O-site N near the a-Al2O3/a-InGa3Zn2O8 interface, 0.2 Å into the amorphous InGa3Zn2O8 from interface 1 by TASK (remark: one site in one model; one charge is only metastable; the glass itself may hold the carrier; a nearby site is lower; a lower state of another sort isn't counted; includes a wider rearrangement of the stack; an unsure charge correction; the same calculation in HSE06 missed its lab check) => ε(+5/+4) − E_VBM, a-InGa3Zn2O8 -0.41 eV
C on O's site with added H near the interface of amorphous HfO2 on amorphous InGa3Zn2O8, 1.9 Å into the amorphous InGa3Zn2O8 from interface 1 by HISS (remark: one site in one model; one charge is only metastable; the glass itself may hold the carrier; the passivant doesn't stay bonded at the defect; includes a wider rearrangement of the stack; its depth differs with its charge; the same calculation in HSE06 missed its lab check) => ε(+5/-1) − E_VBM, a-InGa3Zn2O8 3.89 eV